Mg impurity at the (11-22) symmetric tilt boundary with [1-100] tilt axis in hexagonal close-packed Ru, one impurity atom per 0.95 nm² / PBEsol (remark: only its sign in r2SCAN was checked against measurements) / Rice-Wang strengthening energy per solute atom (positive = strengthening, negative = embrittling), solute in its most stable site on either fracture surface -1.86 eV
Be at the Σ5 (210)[001] symmetric tilt grain boundary in bcc Mo, one solute atom per 0.89 nm² / PBEsol (remark: only its sign in r2SCAN was checked against measurements) / Rice-Wang strengthening energy per solute atom (positive = strengthening, negative = embrittling), solute in its most stable site on either fracture surface -0.01 eV
Cu substituting for Ni at the Σ5 (210)[001] symmetric tilt grain boundary in CsCl-type NiAl, one solute atom per 0.73 nm² / RPBE (remark: not checked against measurements) / Rice-Wang strengthening energy per solute atom (positive = strengthening, negative = embrittling), solute in its most stable site on either fracture surface -0.46 eV
copper substituted for silicon at the (111) twin boundary in MnP-structured NiSi, one impurity atom per 1.14 nm² / PBEsol (remark: not checked against measurements; the cut leaves faces that lie above the crystal's plain ones) / Rice-Wang strengthening energy per solute atom (positive = strengthening, negative = embrittling), solute in its most stable site on either fracture surface -0.49 eV
Rh at the Cu(111)/TiN(111) coincidence interface with N-terminated TiN, areal solute density 1/0.66 nm⁻², commensurate 4:3 surface cells, θ = 30°, ε(TiN) = -2.4%, -2.4% / PBEsol (remark: the same calculation in r2SCAN missed its lab check; an idealized interface, with no sites tried inside the TiN) / change in ideal work of separation per segregant atom, Rice-Wang thermodynamic model, segregant on the Cu fracture surface (negative if embrittling) 0.10 eV
nickel at the Σ7 (321)[-111] symmetric tilt grain boundary in fcc copper, one impurity atom per 0.96 nm² / RPBE (remark: only its sign in r2SCAN was checked against measurements) / Rice-Wang strengthening energy per solute atom (positive = strengthening, negative = embrittling), solute in its most stable site on either fracture surface -0.01 eV
Mn substituting for Al at the coincidence interface of Al3Sc(111) with Ti-terminated TiN(111), areal solute density 1/0.87 nm⁻², commensurate 1:4 surface cells, θ = 0°, ε(TiN) = -3.4%, -3.4% / r2SCAN (remark: this method missed its lab check; an idealized interface, with no sites tried inside the TiN; the conductor would break within itself first) / Rice-Wang change in cleavage work per impurity atom (negative when embrittling), impurity left on the Al3Sc side of the cleaved interface 0.13 eV / shift in the work of separation per unit interface area due to segregation, for cleavage leaving the solute on Al3Sc 0.02 J m⁻²
Mn substituting for Si at the coincidence interface of C54 TiSi2(001) with Ti-terminated TiN(111), one solute atom per 1.38 nm², matched at 7:19 surface cells, rotated by 4.2°, TiN strained by -3.1% and -3.6%, with a the shortest axis and c the longest / RPBE (remark: the same calculation in r2SCAN missed its lab check; an idealized interface, with no sites tried inside the TiN; may depend strongly on the coverage; the host has moments that may be an artifact; the interface was relaxed in a higher electronic state; the conductor would break within itself first) / Rice-Wang change in cleavage work per impurity atom (negative when embrittling), impurity left on the TiSi2 side of the cleaved interface -0.08 eV
Ru substituting for Co at the coincidence interface of Si-terminated CoSi2(111) with N-terminated WC-type TaN(0001), areal solute density 1/0.86 nm⁻², commensurate 7:12 surface cells, θ = 10.9°, ε(TaN) = -2.2%, -2.2% / PBEsol (remark: the same calculation in r2SCAN missed its lab check; an idealized interface, with no sites tried inside the TaN; a lower structure may exist; the clean interface may be only metastable; the conductor would break within itself first; the fracture surfaces are metastable) / Rice-Wang change in cleavage work per impurity atom (negative when embrittling), impurity left on the CoSi2 side of the cleaved interface 0.61 eV
fcc Rh Σ9 (114)[1-10] symmetrical tilt grain boundary with Ag impurity, one impurity atom per 1.23 nm² / r2SCAN (remark: only its sign was checked against measurements; the host has moments that may be an artifact; the fracture surfaces are metastable) / Rice-Wang change in cleavage work per impurity atom (negative when embrittling), impurity left in place on cleavage 0.04 eV / work of separation with solute minus that without, per area (solute not moved to another surface site after cleavage) 0.01 J m⁻²
Si-site Al substitution at the coincidence interface joining Pnma NiSi(010) to Ta-terminated WC-type TaN(0001), areal solute density 1/1.42 nm⁻², commensurate 5:19 surface cells, θ = 7.4°, ε(TaN) = 3.5%, -3% / RPBE (remark: the same calculation in r2SCAN missed its lab check; an idealized interface, with no sites tried inside the TaN; the conductor would break within itself first) / Rice-Wang change in cleavage work per impurity atom (negative when embrittling), impurity left on the TaN side of the cleaved interface 0.29 eV
interstitial H at the coincidence interface of Al-terminated θ-CuAl2(001) with Ti(0001), Γ = 1/1.08 atoms/nm², 3:15 interface supercell, twisted by 15°, Ti lattice strained 0.1% and -3.6% / r2SCAN (remark: this method missed its lab check; an idealized interface, with no sites tried inside the Ti; the partner has distorted; the host has moments that may be an artifact; the interface was relaxed in a higher electronic state; the conductor would break within itself first; the fracture surfaces are metastable) / change in ideal work of separation per segregant atom, Rice-Wang thermodynamic model, segregant on the Ti fracture surface (negative if embrittling) -0.65 eV
W substituted at Cu sites of the θ-CuAl2(001)/TiN(001) coincidence interface, Al-terminated on the θ-CuAl2 side, areal solute density 1/0.72 nm⁻², commensurate 1:4 surface cells, θ = 0°, ε(TiN) = 0.3%, 0.3% / r2SCAN (remark: this method missed its lab check; an idealized interface, with no sites tried inside the TiN; may depend strongly on the coverage) / Rice-Wang change in cleavage work per impurity atom (negative when embrittling), impurity left on the TiN side of the cleaved interface 5.24 eV / shift in the work of separation per unit interface area due to segregation, for cleavage leaving the solute on TiN 1.17 J m⁻²
Al substituting for Ti at the Σ3 (112)[1-10] symmetric tilt grain boundary in rock-salt TiN, one solute atom per 0.88 nm² / r2SCAN (remark: not checked against measurements) / Rice-Wang strengthening energy per solute atom (positive = strengthening, negative = embrittling), solute in its most stable site on either fracture surface -0.13 eV / change in work of separation per area, solute in the most favourable surface site on either side of the fracture -0.02 J m⁻² / free surface segregation energy E_seg (bulk TiN substitutional reference, solute in its lowest-energy site on either fracture surface, exothermic negative) -0.21 eV
Al-on-Si substitution at the tetragonal-MoSi2(110)/3C-SiC(111) coincidence interface, Si-terminated on the SiC side, areal solute density 1/0.71 nm⁻², commensurate 4:9 surface cells, θ = 0.1°, ε(SiC) = -2%, -2.3% / RPBE (remark: the same calculation in r2SCAN missed its lab check; an idealized interface, with no sites tried inside the SiC; includes a transfer of charge that parted faces wouldn't have) / Rice-Wang change in cleavage work per impurity atom (negative when embrittling), impurity left on the SiC side of the cleaved interface -0.27 eV
Mo at the Σ5 (001) twist GB in fcc Ir, one impurity atom per 0.74 nm² / r2SCAN (remark: only its sign was checked against measurements) / Rice-Wang strengthening energy per solute atom (positive = strengthening, negative = embrittling), solute in its most stable site on either fracture surface -0.13 eV / change in work of separation per area, solute in the most favourable surface site on either side of the fracture -0.03 J m⁻²